| crystal | system | functional | remark | Voronoi spin population of the atom [electrons] |
|---|---|---|---|---|
| 4H-SiC | complex of Mg at the Si position and Sc at the Si position (MgSi–ScSi), 4H polytype, charge -1, spin 1, on the hexagonal site of Si and the quasi-cubic site of Si, about C1 symmetry, nucleus: Si with 4 C at 1.81 to 1.89 Å, 1.81 Å from the atom with the most spin | PBEsol on HSE06 geometries | the ground state is unsure | 0.008 |
| monoclinic HfO$_2$ | complex of N at the O position and Y at the Hf position (NO–YHf), charge +3, spin 1/2, on the O site with 3 Hf at a mean 2.08 Å, about C1 symmetry, nucleus: Hf with 7 O at 2.02 to 2.26 Å and 1 N at 2.58 Å, 2.58 Å from the atom with the most spin | PBEsol on HSE06 geometries | - | 0.005 |